Calculated properties

Formula & Space group & Case & Theory & Remark & Result \\
\hline
NbWO$_{5}$Br & P2$_{1}$, #4 & (001)-oriented surface & DFT (r2SCAN) & - & semilocal ionization energy 7.59 eV; electron affinity at the semilocal level 5.44 eV \\
LiLa2NbO6 & P21/c & - & DFT (r2SCAN) & - & magnetization M 0.00 μB/atom \\
YBiO$_{2}$Br$_{2}$ & P2$_{1}$/m, #11 & - & DFT (r2SCAN) & - & crystal density 6.28 g/cc; energy relative to competing phases -11 meV per atom; cohesive energy (E$_{coh}$) 4.69 eV per atom \\
GaSb grown at 525 °C with anion share 0.2, incorporating 10% AlSb and 10^18.5 zinc atoms per cm³ & - & - & VASP (PBEsol with hybrid band edges) & in holes, at the solubility limit & log10 of the maximum achievable doping in cm⁻³ 19.91 \\
Cd3SiO5 & P4/nmm & - & DFT (r2SCAN) & - & magnetization M 0.00 μB/atom \\
PbSnGe$_{2}$S$_{4}$ & Pm, #6 & (201)-oriented surface & HSE06, with the vacuum from r2SCAN+rVV10 & - & ionization energy (HSE06) 5.17 eV; E$_{vac}$ − E$_{CBM}$ (HSE06, most stable face) 3.79 eV \\
SiCl4, 150 °C & - & - & B3LYP-D3(BJ) saddle energies with OrbMol vibrations in transition-state theory and a hole-coating simulation & - & log10 of the dose required to coat the hole (Pa·s) 6.06; log₁₀(fraction of the slower surface coated) -4.44 \\
BaSi$_{2}$P$_{2}$ON$_{6}$ & Pmn2$_{1}$, #31 & - & DFT (r2SCAN) & - & volume per atom 12.2 Å^3/atom \\
CuGaSe$_{2}$:As (N_As = 10^15 cm⁻³, T$_{growth}$ = 350 °C, anion share = 1, Cu share = 0.9) & - & - & VASP (PBEsol with hybrid band edges) & - & log10 of the free hole concentration p in cm⁻³ 16.49; acceptor energy level 0.0597 eV; log₁₀ of the charge carried by compensating defects in e per cm³ 18.93; dopant supersaturation -0.267 eV \\
SnSe, doped with 10^19.95 cm⁻³ Tl, grown at 700 °C with anion share 1 & - & - & VASP (PBEsol with hybrid band edges) & - & log10 of the free hole concentration p in cm⁻³ 20.01; acceptor energy level 0.00128 eV; log₁₀ of the charge carried by compensating defects in e per cm³ 16.35; dopant supersaturation -0.383 eV \\
H in W (c_Ir = 1000 ppm, T = 300 °C) & - & - & our DFT code (LDA) & - & binding energy to the trap 0.357 eV; log10 of the apparent diffusion coefficient in m²/s -8.876; log₁₀ of the apparent Sieverts' constant K$_{S}$ in mol/(m³·√Pa) -5.87; log10 of the permeability in mol m⁻¹ s⁻¹ Pa^(−1/2) -14.74 \\
Sr(OH)2 & Pnma & - & DFT (r2SCAN) & - & magnetization M 0.00 μB/atom \\
Bi in Si(001) at −1% strain under Br at Δμ = −0.4 eV & - & - & our DFT code (LDA) & - & surface energy γ 0.644 J/m2; clearing potential Δμ$_{clear}$ -1.10 eV; mean surface stress ⟨f⟩ 0.279 N/m; distance to the nearest boundary in the phase diagram 0.70 eV; energy of segregation -1.80 eV \\
SrPdAs & P6$_{3}$/mmc, #194 & - & DFT (r2SCAN) & - & formation enthalpy -1.08 eV per atom \\
KBiIr2O6 & R-3 & - & DFT (r2SCAN) & - & volume per atom 17.2 Å^3/atom \\
La$_{3}$CuSiS$_{7}$ & P6$_{3}$, #173 & (20$\bar{2}$1)-oriented surface & DFT (r2SCAN) & - & E$_{surf}$ 0.77 J/m2 \\
ReIrCd$_{2}$B$_{2}$ & P$\bar{3}$m1, #164 & (0001)-oriented surface & r2SCAN+rVV10 & - & E$_{surf}$ 0.40 J/m2 \\
LaCu & Pm$\bar{3}$m, #221 & (110)-oriented surface & DFT (PBE) & - & E$_{vac}$ − E$_{F}$ 2.75 eV \\
CsNaPd4P4 & P4/mmm & - & DFT (r2SCAN) & - & crystal density 5.79 g/cc; energy relative to competing phases 81 meV per atom; cohesive energy (E$_{coh}$) 3.68 eV per atom; density of states at the Fermi energy 0.51 per eV per atom \\
KBr$_{2}$F & P$\bar{6}$m2, #187 & - & DFT (r2SCAN) & - & magnetization M 0.00 μB/atom \\
RhZrTe4 & P2/m & - & r2SCAN+rVV10 & - & formation enthalpy -0.66 eV per atom \\
crystal of GaAs with zinc doping of 10^20.55 per cm³, thermally annealed at 550 °C following 950 °C growth at anion share 0.75 under hydrogen at 10^−1 bar & - & - & VASP (PBEsol with hybrid band edges) & - & log10 of the free hole concentration p in cm⁻³ 20.31; acceptor energy level 0.0223 eV; dopant supersaturation 0.0339 eV \\
Be/N co-doped GaAs (Be: 10^15.5 cm⁻³, N: 10^18.2 cm⁻³, growth temperature: 600 °C, anion share: 0.5) & - & - & our DFT code (r2SCAN) & - & log10 of the free hole concentration p in cm⁻³ 15.50; dopant supersaturation 1.20 eV \\
rock-salt ScC & Fm-3m & - & DFT (PBE) & - & magnetization M 0.00 μB/atom \\
3C-SiC:NV⁻ (cap Ge/Ge/Ge, strain ε = (+0.3%, +0.3%, +2%)) & - & - & VASP (PBE, k-mesh) & - & no-phonon line energy 0.8515 eV; Stark dipole Δμ$_{z}$ 0.860 D \\
Sm3Cu4Si4 & Immm & - & DFT (r2SCAN) & 4f moments left out & magnetization M 0.00 μB/atom \\
SnS$_{2}$Cl$_{2}$ & P2$_{1}$/c, #14 & - & HSE06+D3 & - & theoretical smallest valence-to-conduction band separation at the same k-point 3.09 eV; crystal density 3.62 g/cc; energy relative to competing phases 68 meV per atom \\
MgPt$_{2}$Sb & Fm$\bar{3}$m, #225 & (111)-oriented surface, another cut & DFT (r2SCAN) & perhaps lowered by a distortion & E$_{surf}$ 0.74 J/m2 \\
pyrochroite Mn(OH)$_{2}$ & - & - & r2SCAN+rVV10 & - & area-normalized exfoliation energy 37.7 meV Å⁻²; non-dispersion part of the exfoliation energy 22.4 meV Å⁻² \\
wurtzite-derived Mg$_{2}$PN$_{3}$ & - & - & r2SCAN+U, scaled to measurement & - & photoluminescence (PL) emission energy of divalent manganese from r2SCAN with a Hubbard U correction 1.79 eV \\
BaCaSiSeS$_{3}$ & Pnma, #62 & - & DFT (r2SCAN) & - & volume per atom 28.2 Å^3/atom \\
three-coordinated nitrogen in 6-nm-thick HfO$_{2}$ on top of 1.28-nm-thick SiO$_{2}$ & - & - & VASP (HSE06 single points, Freysoldt) & - & E$_{binding}$ 0.000 eV; log10 ΔV$_{T}$ [mV] 0.720; log10 of the gate leakage current density in A/cm² -6.28; log10 RTS noise [µV] 2.59 \\